crystal	space group	case	method	remark	result
InScN<sub>2</sub>	P3m1, no. 156	-	DFT-PBE	-	calculated band gap 1.4 eV
AlBNP	P3m1, no. 156	-3% (0001) biaxial strain, out-of-plane dimension fixed	DFT-PBEsol	-	effective mass of electrons 0.40 m₀
MgZnSSe	P3m1, no. 156	-1.5% equibiaxial strain in (0001)	DFT-PBE	without LO-TO splitting	highest phonon wavenumber at q = 0 (without LO–TO splitting) 339 cm⁻¹
RbPb2Cl5	I4/mcm	at 3 GPa	DFT-PBEsol	-	mean atomic volume 25 Å³/atom
RuAl<sub>2</sub>B<sub>6</sub>	R-3m, no. 166	R-3m site ordering, fraction of unlike pairs = 42%	DFT-PBEsol	doubtful: it includes the strain energy of another functional's geometry	ΔH<sub>f</sub> 0.0 eV atom⁻¹
InGa3P4	R3m	-3% biaxial strain in the (0001) plane	DFT-PBEsol	without LO-TO splitting	highest phonon wavenumber at q = 0 (without LO–TO splitting) 392 cm⁻¹
BeLa<sub>2</sub>Sb<sub>2</sub>Te	P-6m2, no. 187	pressurized to 1.5 GPa	DFT-r2SCAN	-	hole eff. mass (directional harmonic avg.) 0.455 m₀
CoPt<sub>2</sub>NiSi<sub>4</sub>	Pm, no. 6	pressurized to 1.5 GPa	rev-vdW-DF2	-	density of states within about 0.2 eV of the Fermi energy 0.297 states/eV per atom